DFT results

Nb2FeAlBa4O12 (No. 38) / RPBE / computed E_gap 0.4 eV
HfTaS2Se2, sheet / LDA / computed E_gap 0.0 eV
wurtzite H4NF (10-10), 11.3 Å thick film / r2SCAN / film thickness (nucleus to nucleus) 10.74 Å / smallest interatomic separation 1.013 Å
VHfO4 (0 1 0) (No. 65), 9.9 Å thick film / PET-OMat-S (machine-learned potential) / surface energy γ 0.9 J m⁻²
hcp Ag (P63/mmc), (0001) surface, 11.8 Å film / WC+SOC / electronic DOS in a window of about ±0.2 eV centered on the Fermi energy 0.295 states/eV per atom
Ag3SbSe3 (No. 161) / LAK / orientationally averaged effective hole mass (harmonic average) 0.444 m_e
M'-yttrium tantalate, Ta_Y[0] center, cell size N_atoms = 24 / PBE / total magnetic moment per cell 1.998 Bohr magnetons / maximum local spin moment 0.903 Bohr magnetons
Fe2TaSc (1 1 0) (No. 225), 6.4 Å thick film / PBEsol (remark: doubtful) / electronic DOS in a window of about ±0.2 eV centered on the Fermi energy 1.356 states/eV per atom